Calculated properties

When Ga substituting for Pt in CoPtGe4 in R-3m (1 in 4) is calculated with r²SCAN-L, the density of states within about 0.4 eV of the Fermi energy is 0.380 states/eV per atom.

We ran r²SCAN+D3(BJ)+SOC on Ta_Ca (16-fold site) in intermetallic Ca3Pt2Ga9 in C2/m (substitution level 1/6) and found that its density of states within about 0.4 eV of the Fermi energy is 0.290 states/eV per atom.

When Si_Al in intermetallic Pt3Al in I4/mcm (substitution level 1/8) is calculated with GGA-PBEsol, the density of states within about 0.4 eV of the Fermi energy is 0.478 states/eV per atom.

We ran optB88-vdW on Vac_Al^× (next to 8 Al, 3 Nb and 1 W) in intermetallic NbWAl6 in C2/m (24-atom simulation cell) and found that its density of states within about 0.4 eV of the Fermi energy is 0.257 states/eV per atom.

When intermetallic Ca2In3 in Fdd2 is calculated with vdW-DF-cx, the density of states within about 0.4 eV of the Fermi energy is 0.479 states/eV per atom.

We ran HSE06+D3(BJ) on the zirconium tantalum tin selenide Zr2TaSnSe8 in Pm and found that its density of states within about 0.4 eV of the Fermi energy is 0.182 states/eV per atom.

We ran r²SCAN+SOC on Zr substituting for Ta in Ta2Au in Fmmm (8.33% Zr) and found that its density of states within about 0.4 eV of the Fermi energy is 0.680 states/eV per atom.

We ran GGA-PBEsol on W substituting for Mn (next to 7 Al and 5 Mn) in gamma2-Mn5Al8 in R3m (1 in 10) and found that its density of states within about 0.4 eV of the Fermi energy is 0.670 states/eV per atom, its spin polarization near the Fermi level is -3.76 %, its total spin magnetic moment of the cell is 0.991 μB and its largest local spin magnetic moment μ_spin is 0.897 μB.

We ran TM on Ni_Co (12-fold site) in tetracobalt nitride in Pm-3m (substitution level 1/32) and found that its density of states within about 0.4 eV of the Fermi energy is 1.030 states/eV per atom, its spin polarization near the Fermi level is -72.98 %, its total spin magnetic moment of the cell is 49.61 μB and its largest local spin magnetic moment μ_spin is 1.994 μB.

When Bi_Sn in CGeSiSn in Pmc2_1 (substitution level 1/8) is calculated with HISS, the density of states within about 0.4 eV of the Fermi energy is 0.088 states/eV per atom.

We ran r²SCAN+D3(BJ) on Ta_Ti^× in titanium tantalum niobium carbide TiTaNb2C3 in R3m (28-atom simulation cell) and found that its density of states within about 0.4 eV of the Fermi energy is 0.421 states/eV per atom.

When a neutral C interstitial in Yb4Bi3 in I-43d (28-atom cell) is calculated with GGA-PBEsol (remark: doubtful: the average over energy may be far from the value at the Fermi level itself, and can even change the other way), the density of states within about 0.4 eV of the Fermi energy is 7.659 states/eV per atom.

When Hf_In in indium bismuthide in P4/nmm (substitution level 1/16) is calculated with GGA-PBEsol (remark: doubtful: it relaxed to a cell whose proportions differ from the given one's by over 8%), the density of states within about 0.4 eV of the Fermi energy is 0.396 states/eV per atom.

We ran r²SCAN on the tantalum tungsten titanium carbide Ta5WTiC7 in R3m and found that its density of states within about 0.4 eV of the Fermi energy is 0.317 states/eV per atom.

When Vac_Au^× (site 3 of 5) in intermetallic TaAu5 in Amm2 (36-atom simulation cell) is calculated with r²SCAN, the density of states within about 0.4 eV of the Fermi energy is 0.486 states/eV per atom.

When a neutral Si-on-C antisite in SnSi4C in Imm2 (30-atom cell) is calculated with GGA-PBEsol, the density of states within about 0.4 eV of the Fermi energy is 0.238 states/eV per atom.

When Pt_Ni (next to 6 Au and 6 Ni) in intermetallic Ni7Au2 in P-31m (substitution level 1/21) is calculated with HSE06, the density of states within about 0.4 eV of the Fermi energy is 0.309 states/eV per atom, the spin polarization near the Fermi level is -39.24 % and the largest local spin magnetic moment μ_spin is 1.054 μB.

When Vac_Ni^× (next to 3 In, 5 Ni and 3 Sn) in nickel indium tin antimonide Ni6In2SnSb in P-6m2 (30-atom simulation cell) is calculated with r²SCAN, the density of states within about 0.4 eV of the Fermi energy is 0.603 states/eV per atom.

We ran GGA-PBEsol on W_Ta in intermetallic Ta3Mn in Pm-3n (substitution level 1/24) and found that its density of states within about 0.4 eV of the Fermi energy is 1.021 states/eV per atom.

When Vac_Pt^× (site 1 of 3) in intermetallic Ca2Pt4AgGa3 in P-4m2 (30-atom simulation cell) is calculated with MS-B86bl, the density of states within about 0.4 eV of the Fermi energy is 0.383 states/eV per atom.

We ran HSE06+D3(BJ) on Se_W^× (site 2 of 3) in S5Se3TaW3 in Cm (24-atom simulation cell) and found that its density of states within about 0.4 eV of the Fermi energy is 0.106 states/eV per atom.

We ran r²SCAN+rVV10 on Co_Cu in intermetallic LaCu2Al3 in P6/mmm (substitution level 1/18) and found that its density of states within about 0.4 eV of the Fermi energy is 0.321 states/eV per atom.

We ran rev-vdW-DF2 on Hf substituting for Ta (site 1 of 2) in 1T'-TaTe2 in C2/m (1 in 9) and found that its density of states within about 0.4 eV of the Fermi energy is 0.464 states/eV per atom.

We ran HISS on Vac_Sc^× (next to 3 Ag, 1 Cu, 4 Pt and 6 Sc) in intermetallic Sc4Pt2AgCu in R-3m (32-atom simulation cell) and found that its density of states within about 0.4 eV of the Fermi energy is 0.510 states/eV per atom.

When a neutral Ni vacancy (site 1 of 3) in Y2Ni4Ge3Si in P-4m2 (30-atom cell) is calculated with r²SCAN, the density of states within about 0.4 eV of the Fermi energy is 0.491 states/eV per atom.

We ran r²SCAN on the scandium iridium chromium oxide Sc2IrCrO8 in Cmmm and found that its density of states within about 0.4 eV of the Fermi energy is 0.291 states/eV per atom, its spin polarization near the Fermi level is 60.15 % and its largest local spin magnetic moment μ_spin is 1.386 μB.

We ran HSE06 on intermetallic Ru4Zn23In in Cmmm and found that its density of states within about 0.4 eV of the Fermi energy is 0.297 states/eV per atom.

When Ti_Ta^× (site 2 of 3) in tantalum titanium carbide Ta2TiC3 in Pmmm (48-atom simulation cell) is calculated with GGA-PBEsol, the density of states within about 0.4 eV of the Fermi energy is 0.304 states/eV per atom.

We ran SCAN+rVV10 on Hf_Ba in intermetallic BaCaAu2 in P4/mmm (substitution level 1/8) and found that its density of states within about 0.4 eV of the Fermi energy is 0.604 states/eV per atom.

When Sb_Sn in intermetallic Ti2Sn in Cmcm (substitution level 1/12) is calculated with GGA-PBEsol, the density of states within about 0.4 eV of the Fermi energy is 1.087 states/eV per atom.

When Sr3Ag3Zn7Ga in P-1 (middle pair) is calculated with HSE06, the density of states within about 0.4 eV of the Fermi energy is 0.372 states/eV per atom.

When W_Ti^× (14-fold site) in intermetallic Ti2V5W5 in P3m1 (36-atom simulation cell) is calculated with LDA, the density of states within about 0.4 eV of the Fermi energy is 1.135 states/eV per atom.